First-principles data

isolated slab with 5 metal-atom layers built from bulk P42/nmc Hf0.5Zr0.5O2 in the (101) orientation, (hkl) relative to a 3.6 Å × 3.6 Å × 5.2 Å cell, planes alternately Hf and Zr, 3 O → 2 N, 1 times per face per 45 Å² cell by r²SCAN+rVV10 (remark: not checked against measurements; it may have no barrier to the lower form; only metastable) -> mid-film cation–anion polar displacement (out-of-plane magnitude) 0.001 Å
Pca2_1 ZrO2 (101) slab in vacuum (8 cation layers), bulk P ∥ c, 1×2 cell, 3 × [F⁻(ads) on the +P face, substitutional F_O on the −P face] per 74 Å² cell by r²SCAN+rVV10 (remark: not checked against measurements) -> magnitude of the in-plane relative cation–anion displacement in the middle of the slab 0.280 Å